Calculated properties

| Crystal | Symmetry | System | Method | Remark | Result |
|---|---|---|---|---|---|
| Cd3Zn4O7 | R3m | neutral zinc on the cadmium site (site 1 of 3), 42-atom supercell | HSEsol | - | calculated widest gap in the density of states around EF 1.329 eV; calculated HOMO-LUMO energy gap ΔEHL 1.329 eV |
| platinum monoboride (PtB) | - | slab model of the (100) surface, thickness t ≈ 8 Å | HSE06 | - | work function Φ 5.1 eV |
| (110)-oriented V2CrMn surface | Fm-3m | slab thickness = 6.1 Å | r²SCAN | - | density of states N(E) averaged over approximately EF ± 0.2 eV 1.241 states/eV per atom |
| Ag2Cu5 | R-3m | (11-20) surface, 4.0 Å film | HSE06 | - | calculated band gap 0.0 eV |
| Ta5Ge | Cmmm | - | PBEsol | - | density of states N(E) averaged over approximately EF ± 0.4 eV 0.812 states/eV per atom |
| (10-10)-oriented Ca3PdIn3Sn2 surface | P-62m | slab thickness = 13.1 Å | r2SCAN+D3(BJ)-ATM | - | work function Φ 3.5 eV |
| SnGe5 | Cm | neutral tin vacancy (site 2 of 2), 36-atom supercell, Ge-rich conditions | LDA | doubtful: it includes the strain energy of another functional's geometry | formation enthalpy 2.4 eV |
| Ce4Rh12Si | Im-3m | - | HSEsol | - | density of states N(E) averaged over approximately EF ± 0.4 eV 0.665 states/eV per atom |
| (100)-oriented Au6Ag2Zn3 surface | C2/m | slab thickness = 4.6 Å | r2SCAN+SOC | doubtful: it includes the strain energy of another functional's geometry | γ_surf 1.0 J/m^2 |
| (11-20)-oriented Co2AgAl4 surface | R3m | slab thickness = 7.0 Å | WC | - | magnetic moment 0.3 μ_B/atom |
| (101)-oriented Y2RhAl4Ge2 surface | I4/mmm | slab thickness = 8.1 Å | PET-OMat-S (machine-learned potential) | - | γ_surf 1.3 J/m^2 |
| Au2AlGaGe2Se8 | C2 | - | TM | doubtful: it includes the strain energy of another functional's geometry | energy relative to the composition-weighted average of AuGaGeSe4 and AuAlGeSe4 in their I-4 forms 0.189 meV per atom |
| PdAsS | P213 | tellurium atom occupying a sulfur lattice site, on 1 of 8 sublattice sites | HSE06 | - | density of states N(E) averaged over approximately EF ± 0.4 eV 0.333 states/eV per atom |
| Sc4CoPd2Zn | R-3m | - | r2SCAN+rVV10 | - | calculated band gap 0.0 eV |
| LaNi2O4 | C2/c | - | r2SCAN50 | doubtful | calculated widest gap in the density of states around EF 4.685 eV |
| Sr2AgGeSi2 | Fmmm | gallium atom occupying a silicon lattice site, on 1 of 8 sublattice sites | r²SCAN | - | substitution energy 0.1 eV |
| Hf7TiCo4Au4 | Cm | - | SevenNet-0 (machine-learned potential) | - | E_f -0.4 eV/atom |
| MgScZr | P4/nmm | - | SCAN | - | density of states N(E) averaged over approximately EF ± 0.4 eV 0.919 states/eV per atom |
| SrMg2PtGe | I4mm | neutral strontium vacancy, 25-atom supercell | HSE06 | - | density of states N(E) averaged over approximately EF ± 0.4 eV 0.388 states/eV per atom |
| Sr2Ca2Bi2S | I4/mmm | (100) surface, 12.9 Å film | r2SCAN+SOC | doubtful: it includes the strain energy of another functional's geometry | γ_surf 0.6 J/m^2 |
| ZnTe | F-43m | Ni substituting for Zn, 1 in 27 | DSH | - | net magnetic moment of the simulation cell (spin only) 2 Bohr magnetons; largest atomic spin magnetic moment 1.785 Bohr magnetons |
| V2CoNiSi2 | P-4m2 | neutral cobalt on the silicon site, 24-atom supercell | PBEsol | doubtful | net magnetic moment of the simulation cell (spin only) 1.028 Bohr magnetons; largest atomic spin magnetic moment 1.166 Bohr magnetons |
| Mg2Ga | P-62m | (10-10) surface, 6.7 Å film | r²SCAN | - | γ_surf 0.8 J/m^2 |
| Sc2BiSbTe6 | Pm | - | PET-OMat-S+D3(BJ) (machine-learned potential) | - | volume per atom 30 Å^3/atom |